Computed values

We ran r2SCAN+rVV10 on the reaction F(g) → F(surface) on initially bare Nb(110), after adsorbing 4.3 F per nm² (0.92 nm² cell) (remark: this method missed its lab check) and found that its avg. reaction energy, zero to current coverage is -6.00 eV.

When the reaction H(g) → H(surface) on GaAs(110) slab, initially bare, with H surface coverage of 17.7 atoms per square nanometre (1.35 nm² slab cell) is calculated with rev-vdW-DF2//r2SCAN+rVV10 (remark: r2SCAN+rVV10 missed its lab check on metals; a rebuilt layer, which a real surface needn't reach), the avg. reaction energy, zero to current coverage is -2.27 eV.